Computed values

SG4 gives Pd4Ni2Si5Ge3 in Cm, No. 8 (remark: doubtful: it includes the strain energy of another functional's geometry) a mixing energy relative to Pd2NiGe4 and Pd2NiSi4 in the R-3m structure of 5.429 meV atom⁻¹.